r²SCAN+rVV10 gives the etch step *Si + *NH2 + HBr(g) → *Si-Br + NH3(g) (HBr turning NH2 into NH3; once the site has reacted with 2 HBr) on bare β-Si3N4(0001) slab (1.50 nm² cell) (remark: a ligand bridges two atoms, which the equation doesn't show; the surface is metastable, as it has a lower form) a length of the new Si-Br bond in the product of 2.19 Å.